First-principles data

1. MgIn2Se4 (P-1): r2SCAN+rVV10 (remark: without LO-TO splitting) ω_max(Γ) 319 cm⁻¹
2. NaBeBO3 (P63/m): r2SCAN+rVV10 D_calc 2.54 g cm⁻³, formation energy with respect to competing phases 36 meV per atom, cohesive energy 5.93 eV atom⁻¹
3. beta-SnF2: HSE06 calculated energy band gap 4.23 eV
4. rhombohedral KBO2 (R-3c, #167), gap: G0W0: the Bethe-Salpeter equation (on r2SCAN's bands) Eb^BSE (lowest singlet exciton) 1.204 eV, E(first bright exciton) − E(S1) 566 meV, energy difference ΔE between the first non-dark singlet state and the lowest singlet state 552 meV, total oscillator strength of the lowest bright exciton 0.54 per nm³, oscillator strength of the first bright exciton along its strongest polarization direction 0.8 per nm³, exciton singlet–triplet splitting 71.7 meV
5. hexagonal Ga3O3(BO3) (P63/m, #176): r2SCAN formation energy with respect to competing phases 34 meV per atom
6. orthorhombic Y2Se3Br (Immm, #71): r2SCAN electron DOS mass 3.97 m₀, effective electron mass mn* in the direction of lowest mass 0.13 m₀, CB to CB+1 separation ΔE at the CBM k-point 1.10 eV, hole density-of-states effective mass 1.03 m₀, hole effective mass in the lightest direction 0.23 m₀, splitting between the top two valence bands at the VBM 0.17 eV
7. trigonal Zr3ON2 (P-3m1, #164): r2SCAN magnetization M 0.00 Bohr magnetons per atom
8. rhombohedral BiMnTe2I (R3m, #160): r2SCAN+rVV10 D_calc 6.55 g cm⁻³, formation energy with respect to competing phases 18 meV per atom, cohesive energy 2.96 eV atom⁻¹
9. trigonal ZnIn2SeS2 (P3m1, #156): r2SCAN+rVV10 splitting between the top two valence bands at the VBM 0.00 eV, minimum interband spacing to the next-higher band over near-edge electron states 1.43 eV, minimum splitting between the top two valence bands near the VBM 0.00 eV, averaged effective mass of the heavier carrier type (electron or hole) 0.70 m₀, contrast between electron and hole directions 14.7
10. rhombohedral ordered BaSe0.5S0.5 (R-3m, #166): HSE06 magnetization M 0.00 Bohr magnetons per atom
11. orthorhombic Tl2Ni3S4 (Fmmm, #69): r2SCAN optical dielectric constant 10.49, wavenumber of the softest optical phonon 27 cm⁻¹, highest optical phonon frequency for q → 0 including the nonanalytic term 376 cm⁻¹, maximum principal refractive index n_max 3.38, average Ni BEC -0.14 e
12. ZrTi2S6 (C2/m): r2SCAN+rVV10 (remark: without LO-TO splitting) ω_max(Γ) 375 cm⁻¹
13. Ba3GeSeS4 (R3m): rev-vdW-DF2 volume per atom 29.6 Å^3/atom
14. triclinic AlB2P3O12 (P1, #1): r2SCAN e33,max 0.32 C/m2, dh 1.4 pC/N, maximum thickness-mode coupling k_t² for longitudinal bulk acoustic waves 2.5 %, maximum thickness-shear electromechanical coupling coefficient k² 2.9 %, maximum effective transverse piezoelectric coefficient e31,f 0.27 C/m2, highest thin-film figure of merit for energy harvesting (e31,f²/ε) 1.9 GPa
15. orthorhombic KPH2 (Imm2, #44): r2SCAN heat of formation -0.35 eV atom⁻¹
16. tetragonal LiHg2GaS4 (I-42m, #121): r2SCAN electron DOS mass 0.18 m₀, effective electron mass mn* in the direction of lowest mass 0.18 m₀, largest principal value of the conduction-band effective mass tensor 0.21 m₀, CB to CB+1 separation ΔE at the CBM k-point 2.78 eV, hole density-of-states effective mass 1.46 m₀, hole effective mass in the lightest direction 0.85 m₀
17. KLiGa2Sb2 (P3m1): r2SCAN+rVV10 hole effective mass in the heaviest direction 0.85 m₀, splitting between the top two valence bands at the VBM 0.59 eV, minimum interband spacing to the next-higher band over near-edge electron states 0.60 eV, smallest direct gap between the top two valence bands near the band edge 0.43 eV
18. YPd2Be4 (I4/mmm): PBEsol magnetization M 0.00 Bohr magnetons per atom
19. trigonal Rb3Sb2Br9 (P-3m1, #164): HSE06 calculated energy band gap 2.33 eV [experiment: optical gap = 2.48 eV]
20. orthorhombic Mg2In (Pnma, #62): r2SCAN, for the best-conducting or the mean polarisation energy of the lowest-lying plasmon mode for the most conducting or the mean polarization 11.55 eV
21. rhombohedral AgBr4 (R-3m, #166): vdW-DF3-opt2 D_calc 4.75 g cm⁻³, formation energy with respect to competing phases 36 meV per atom, density of states at the Fermi level 1.24 per eV per atom
22. Ac2ZnO4 (I4/mmm): a calculation of effective masses (r2SCAN on HSE06's structure, without spin-orbit coupling) hole effective mass in the lightest direction 0.48 m₀, splitting between the top two valence bands at the VBM 2.01 eV, minimum interband spacing to the next-higher band over near-edge electron states 1.44 eV, minimum splitting between the top two valence bands near the VBM 1.56 eV
23. cubic LiCoAs (F-43m, #216): r2SCAN ω_max(Γ) without LO-TO splitting 380 cm⁻¹, wavenumber of the softest optical phonon 233 cm⁻¹, RMS phonon frequency 257 cm⁻¹
24. monoclinic TeCl2F2 (C2/c, #15): r2SCAN+D4 D_calc 3.24 g cm⁻³, formation energy with respect to competing phases 67 meV per atom
25. HfCuSn (F-43m): r2SCAN magnetization M 0.00 Bohr magnetons per atom
26. orthorhombic ordered ZnSiAs1.5P0.5 (Fmm2, #42): r2SCAN+D4 electron DOS mass 0.23 m₀, minimum interband spacing to the next-higher band over near-edge electron states 0.77 eV, effective electron mass mn* in the direction of lowest mass 0.14 m₀, largest principal value of the conduction-band effective mass tensor 0.26 m₀, CB to CB+1 separation ΔE at the CBM k-point 0.88 eV, hole density-of-states effective mass 0.65 m₀
27. rhombohedral Ag3TeSe3Cl (R3m, #160): r2SCAN+rVV10 calculated energy band gap 1.19 eV
28. rhombohedral LuCuS2 (R3m, #160): r2SCAN, of the electrons alone, at long wavelengths RI 2.729, n_max − n_min 0.026
29. rhombohedral AgScSe2 (R-3m, #166): HSE06 magnetization M 0.00 Bohr magnetons per atom
30. trigonal Cs3Ge2Br9 (P3m1, #156): r2SCAN+rVV10 heat of formation -1.29 eV atom⁻¹
31. rhombohedral NaIO3 (R3c, #161): r2SCAN calculated smallest direct gap 3.18 eV
32. tetragonal ThSnTe (I4/mmm, #139): r2SCAN+rVV10 magnetization M 0.00 Bohr magnetons per atom